Simulation summary

* Ti2Hf7Ni9 in Cm: MACE-MPA-0 (machine-learned potential) (remark: doubtful: the cell and its end members may not have kept one structure) ΔE_mix vs. P31m NiTi and P31m NiHf 10.79 meV/atom